DFT results

otherwise H-terminated Si(001)-2×1, band of the antisymmetric deformation of GeH3 bonded to Si (one mode per cell) at the reacting site after the step Ge2H6(g) → GeH3* + GeH3* (at neighbouring atoms of two dimers in one row (bare Si and bare Ge)), 2.4 nm² cell by rev-vdW-DF2 (remark: not checked against measurements; the product may have lower forms) → infrared intensity I_⊥ (per cell, field perpendicular to the surface plane) 1.4 km/mol
NH₂/NH-terminated β-Si₃N₄(0001) (6.0 NH₂ nm⁻², 6.0 NH nm⁻²), band of the twist of NH2 bonded to Mo and Si (mixed with the wag of NH2 bonded to Mo and Si; one mode per cell) at the reacting site after the step Mo(CO)6 → Mo(CO)5* + CO, 1.5 nm² cell by r²SCAN+rVV10 (remark: not checked against measurements; the product may have lower forms) → infrared intensity I_⊥ (per cell, field perpendicular to the surface plane) 30 km/mol
α-cristobalite SiO2(101) with 4.9 single silanols per nm², band of the bend of OH bonded to Si (mixed with the motion of the slab's own bonds; the higher in wavenumber of 2 such; one mode per cell) at the reacting site before the step O-H* + Si(nPr)Cl3 → O-Si(nPr)Cl2* + HCl, 1.6 nm² cell by r²SCAN+rVV10 (remark: not checked against measurements) → infrared intensity I_⊥ (per cell, field perpendicular to the surface plane) 6.1 km/mol
otherwise H-covered Ge(110), band of the Si-H stretch of SiH2 bonded to C and Ge (2 modes per cell) at the reacting site after the step SiH3CH3(g) → SiH2CH3* + H* (at two bonded surface atoms (bare Ge and bare Ge)), 1.4 nm² cell by rev-vdW-DF2 (remark: not checked against measurements; the product may have lower forms) → infrared intensity I_⊥ (per cell, field perpendicular to the surface plane) 3.8 km/mol
AlN(10-10), with one NH2 on each top Al and one H on each top N, band of the N-H stretch of weakly hydrogen-bonded NH bonded to three Al (one mode per cell) at the reacting site after the step N-H* + HfCl4 → N-HfCl3* + HCl, 0.9 nm² cell by rev-vdW-DF2 (remark: not checked against measurements; the product may have lower forms) → infrared intensity I_⊥ (per cell, field perpendicular to the surface plane) 32 km/mol
GaN(0001) with a full mixed monolayer on the first-layer Ga atoms (75% OH, 25% H₂O), band of the torsion of OH bonded to Ga (the 2nd highest in wavenumber of 4 such; 2 modes per cell), 1.0 nm² cell by r²SCAN+rVV10 (remark: not checked against measurements; the slab has an unscreened polarization field) → infrared intensity I_⊥ (per cell, field perpendicular to the surface plane) 7.5 km/mol
hydroxylated monoclinic HfO₂(1̄11) with terminal and bridging OH densities of 2.3 and 2.3 nm⁻² respectively, band of the O-H stretch of OH bonded to two Hf (one mode per cell) at the reacting site before the step O-HfCl3* + H2O → O-HfCl2(OH)* + HCl (earlier: HfCl4 binds at O-H and loses Cl as HCl), 1.3 nm² cell by rev-vdW-DF2 (remark: not checked against measurements) → infrared intensity I_⊥ (per cell, field perpendicular to the surface plane) 1.1 km/mol
hydroxylated α-Al₂O₃(0001) slab bearing 15.3 bridging OH per square nanometer of surface, band of the antisymmetric Si-H stretch of SiH3 bonded to O (2 modes per cell) at the reacting site after the step O-H* + SiH3(NSi2H6) → O-SiH3* + disilazane, 1.4 nm² cell by r²SCAN+rVV10 (remark: not checked against measurements; the product may have lower forms) → infrared intensity I_⊥ (per cell, field perpendicular to the surface plane) 1.5 km/mol
hydroxylated monoclinic ZrO2(-111), with 2.3 terminal OH, 2.3 bridging OH and 2.3 H2O per nm², band of the rock of OH2 bonded to Zr (mixed with the wag of OH2 bonded to Zr; bend of OH bonded to two Zr; one mode per cell), 1.3 nm² cell by DFT-PBEsol (remark: not checked against measurements; rough, from few k-points) → IR band intensity per simulation cell (sum over both field directions parallel to the surface) 210 km/mol